Within PBEsol, RuGe2 in Pnnm is found to have a lowest Γ-point phonon frequency excluding acoustic modes (imaginary reported as negative) of -77.23 cm^-1.

CuCdAlSe3 (copper cadmium aluminum selenide) in Cm, monoclinic was studied in PBEsol, where its lowest Γ-point phonon frequency excluding acoustic modes (imaginary reported as negative) equals 45.36 cm^-1, its average lattice thermal conductivity at 300 K equals 4.877 W/(m K) and its average lattice thermal conductivity of the isotopically pure crystal at 300 K equals 4.927 W/(m K).

K2Mg2AsBi in P4mm, tetragonal was studied in PBEsol, where its lowest Γ-point phonon frequency excluding acoustic modes (imaginary reported as negative) equals 76.94 cm^-1, its average lattice thermal conductivity at 300 K equals 2.023 W/(m K), its lattice thermal conductivity perpendicular to the c axis at 300 K equals 2.602 W/(m K), its lattice thermal conductivity κL along c at 300 K equals 0.866 W/(m K) and its average lattice thermal conductivity of the isotopically pure crystal at 300 K equals 2.043 W/(m K).

Within PET-OMAD-S (machine-learned potential), IrGe (iridium germanide) in P213, cubic is found to have a lowest Γ-point phonon frequency excluding acoustic modes (imaginary reported as negative) of 84.44 cm^-1.

Within r²SCAN, RbLaPbF6 in P3 (on the lattice of CsLaPbF6) is found to have a lowest Γ-point phonon frequency excluding acoustic modes (imaginary reported as negative) of 33.33 cm^-1, a mean electronic dielectric constant ε∞ of 2.672, a polarization-averaged long-wavelength refractive index of 1.635 and a birefringence (ne − no) of 0.026.

Within rev-vdW-DF2, 1T-palladium diselenide (under 15 GPa pressure) is found to have a lowest Γ-point phonon frequency excluding acoustic modes (imaginary reported as negative) of 127.0 cm^-1.

Mg2Zn3STe4 in R3m, rhombohedral (under biaxial strain of +1.5% in the (11-20) plane) was studied in r²SCAN, where its lowest Γ-point phonon frequency excluding acoustic modes (imaginary reported as negative) equals 30.58 cm^-1, its mean electronic dielectric constant ε∞ equals 6.365 and its polarization-averaged long-wavelength refractive index equals 2.523.

CoNi5 in P4/mmm (-0.8% uniaxial strain along [110]) was studied in r²SCAN, where its lowest Γ-point phonon frequency excluding acoustic modes (imaginary reported as negative) equals 111.6 cm^-1.

mohite (dicopper tin trisulfide) (-1% uniaxial deformation along [001]) was studied in r²SCAN, where its lowest Γ-point phonon frequency excluding acoustic modes (imaginary reported as negative) equals 55.82 cm^-1.

WSSe in R3m (+1.5% biaxial strain in the (0001) plane, other dimensions held) was studied in BEEF-vdW, where its lowest Γ-point phonon frequency excluding acoustic modes (imaginary reported as negative) equals 192.3 cm^-1.

Within CHGNet 0.3.0 (machine-learned potential), Pb4CdSTe4 in R-3m, rhombohedral (under 4 GPa pressure) is found to have a lowest Γ-point phonon frequency excluding acoustic modes (imaginary reported as negative) of 21.35 cm^-1.

ScTiCuGa intermetallic in P4mm, tetragonal was studied in HSE06, where its lowest Γ-point phonon frequency excluding acoustic modes (imaginary reported as negative) equals 130.3 cm^-1.

Within PBEsol, Na4ZnAs2 (sodium zinc arsenide) in R-3m, rhombohedral (under biaxial strain of -2.4% in the (0001) plane) is found to have a lowest Γ-point phonon frequency excluding acoustic modes (imaginary reported as negative) of 39.31 cm^-1.

W2TaAl in P42/mmc was studied in PET-OMAD-S (machine-learned potential), where its lowest Γ-point phonon frequency excluding acoustic modes (imaginary reported as negative) equals 102.0 cm^-1.

Within HSE06, Ti2Sn intermetallic in P63/mmc, hexagonal (under 12 GPa pressure) is found to have a lowest Γ-point phonon frequency excluding acoustic modes (imaginary reported as negative) of 98.38 cm^-1.

ScNbCo4 intermetallic in F-43m, cubic (under biaxial strain of +2% in the (110) plane) was studied in PET-OMat-S (machine-learned potential), where its lowest Γ-point phonon frequency excluding acoustic modes (imaginary reported as negative) equals 97.76 cm^-1.